formula; symmetry; theory; result
C8H12N2O2; #14; r²SCAN+rVV10; "oxygen electric field gradient (V_zz) 25.1 ×10²¹ V/m²; EFG asymmetry parameter η at the O site 0.62; O NQCC (absolute value) 15.5 MHz; position of the highest-frequency peak in the oxygen NQR spectrum 4.37 MHz; nitrogen electric field gradient (V_zz) 3.63 ×10²¹ V/m²; EFG asymmetry parameter η at the N site 0.57"
Fe2Co4Zn2C; I4/mmm; r2SCAN meta-GGA; "product of resistivity and electron mean free path along the least favourable axis 22.9 ×10⁻¹⁶ Ω m²; degree of transport spin polarisation 75 %"
Ba3Ca2As4; #12; r²SCAN+rVV10; "calcium electric field gradient (V_zz) -2.34 ×10²¹ V/m²; EFG asymmetry parameter η at the Ca site 0.59; Ca NQCC (absolute value) 2.31 MHz; position of the highest-frequency peak in the calcium NQR spectrum 0.476 MHz"
CsBiCuF6; #1; r²SCAN+U; "Bi NQCC (absolute value) 233 MHz; position of the highest-frequency peak in the bismuth NQR spectrum 38.6 MHz; copper electric field gradient (V_zz) -21.1 ×10²¹ V/m²; EFG asymmetry parameter η at the Cu site 0.02; Cu NQCC (absolute value) 112 MHz; position of the highest-frequency peak in the copper NQR spectrum 56.1 MHz"
Co2PdPt; #65; r2SCAN meta-GGA; "magnitude of the spin contribution to the cobalt magnetic moment in the presence of SOC 2.18 μB; magnitude of the spin contribution to the palladium magnetic moment in the presence of SOC 0.37 μB; magnitude of the spin contribution to the platinum magnetic moment in the presence of SOC 0.39 μB; net spin moment μ_S from a spin-orbit calculation 4.84 μB per formula unit"
YTa2Co9; #166; r2SCAN meta-GGA; "Bader volume averaged over Y sites 13.5 Å^3; Bader volume averaged over Ta sites 15.1 Å^3; Bader volume averaged over Co sites 12.7 Å^3"
Ca2IrZn3; #194; r2SCAN meta-GGA; "calcium electric field gradient (V_zz) 1.46 ×10²¹ V/m²; EFG asymmetry parameter η at the Ca site 0.00; Ca NQCC (absolute value) 1.44 MHz; position of the highest-frequency peak in the calcium NQR spectrum 0.308 MHz; zinc electric field gradient (V_zz) 4.70 ×10²¹ V/m²; EFG asymmetry parameter η at the Zn site 0.93"
RbMgCd3Sb3; #25; r²SCAN+rVV10 shifted to the HSE06 gap; "refractive index along the a axis at 589 nm 4.61; b-axis refractive index at 589 nm 4.42; c-axis refractive index at 589 nm 4.54"